| formula | space group | system | functional | remark | defect formation enthalpy ΔH$_f$ [eV] |
|---|---|---|---|---|---|
| monoclinic ordered In$_{0.4}$Al$_{0.6}$P$_{0.4}$As$_{0.6}$ | Cm | Al$_\text{P}^{0}$ defect (next to 4 Al), 30-atom cell, from the pure elements | DFT (r2SCAN) | - | 4.09 |
| monoclinic CsKAgSb | P2$_1$/m | V$_\text{Sb}^{0}$ defect, 32-atom cell, from the pure elements | DFT (r2SCAN) | doubtful | 3.23 |
| VBr2 | P-3m1 | neutral Br interstitial, 27-atom cell, V-rich | r²SCAN+D3(BJ) | not the ground state | 4.26 |
| SrCa2YPt | P4/mmm | neutral Y interstitial, 30-atom cell, from the pure elements | hybrid DFT (HSE06) | doubtful: it includes the strain energy of another functional's geometry | 0.42 |